PBEsol gives (0001) cleavage with O occupying interstitial sites on the fracture plane in Co (P6₃/mmc, #194) (4.78 O atoms/nm² (1 per 4 primitive surface cells), charge-neutral supercell, cleaved between atomic layers 1.98 Å apart) a decohesion energy for complete rigid separation of 3.282 J/m².
r²SCAN+rVV10//rev-vdW-DF2 gives HCOO* → CO₂* + H* on Ir(100) (remark: the same calculation in rev-vdW-DF2 missed its lab check) an activation energy from the adsorbed reactant of 0.73 eV.